At the DFT (PBE) level, a neutral F interstitial in tantalum niobium oxide TaNbO₅ (space group Pmm2, orthorhombic) (28-atom host supercell) (remark: doubtful: the run may have ended in a false, metastable or unconverged electronic or spin state) shows a net spin magnetization integrated over the cell of 0.003 μ_B and a maximum local spin moment of 0.000 μ_B.
At the DFT (PBE) level, C substituting for N in rock-salt ScN (space group Fm-3m) (1 in 16) (remark: doubtful: the moment doesn't fit the electron count, so bands are partly filled on this k-mesh) shows a net spin magnetization integrated over the cell of 0.778 μ_B and a maximum local spin moment of 0.195 μ_B.
At the DFT (PBEsol) level, Fe-site Cr in cadmium ferrite (space group I4₁/amd, tetragonal) (1 of 8 replaced) (remark: doubtful: the moment doesn't fit the electron count, so bands are partly filled on this k-mesh) shows a net spin magnetization integrated over the cell of 2.132 μ_B and a maximum local spin moment of 3.725 μ_B.
According to DFT (LDA), a neutral Al monovacancy in aluminum nitride (36-atom host supercell) has a net spin magnetization integrated over the cell of 3 μ_B and a maximum local spin moment of 0.401 μ_B.
At the PBE+D3(BJ) level, Pb substituting for Sb (site 3 of 3) in BiSb3S2Te4 (space group Cm) (1 in 9) (remark: doubtful) shows a net spin magnetization integrated over the cell of 0.382 μ_B and a maximum local spin moment of 0.023 μ_B.
At the B3LYP level, N-site C (site 1 of 4) in scandium indium nitride Sc₅InN₆ (space group Cmmm, orthorhombic) (1 of 12 replaced) (remark: doubtful) shows a net spin magnetization integrated over the cell of 0.000 μ_B and a maximum local spin moment of 0.000 μ_B.
At the DFT (r2SCAN) level, Hg substituting for In in a sheet of InGa3Se4 (1 in 4) shows a net spin magnetization integrated over the cell of 1 μ_B and a maximum local spin moment of 0.076 μ_B.
At the DFT (PBEsol) level, Al-site Pb (site 4 of 4) in ordered Ga₀.₂Al₀.₈As (space group Cm, monoclinic) (1 of 20 replaced) (remark: doubtful) shows a net spin magnetization integrated over the cell of 0.155 μ_B and a maximum local spin moment of 0.014 μ_B.
At the DFT (PBEsol) level, P-site Sn (site 4 of 4) in ordered InP₀.₈As₀.₂ (space group R3m, rhombohedral) (25% Sn doping) (remark: doubtful) shows a net spin magnetization integrated over the cell of 0.255 μ_B and a maximum local spin moment of 0.091 μ_B.
At the mBJ level, Sb substituting for S in S (space group P3221) (1 in 27) shows a net spin magnetization integrated over the cell of 1 μ_B and a maximum local spin moment of 0.385 μ_B.
According to DFT (r2SCAN), Se-site As (next to 3 Al) in zinc aluminum selenide (space group Ama2, orthorhombic) (12.5% As doping) has a net spin magnetization integrated over the cell of 1 μ_B and a maximum local spin moment of 0.354 μ_B.
According to DFT (LDA), N-site C in Al₃NO₃ (space group R3̄m, rhombohedral) (1 of 4 replaced) has a net spin magnetization integrated over the cell of 1 μ_B and a maximum local spin moment of 0.543 μ_B.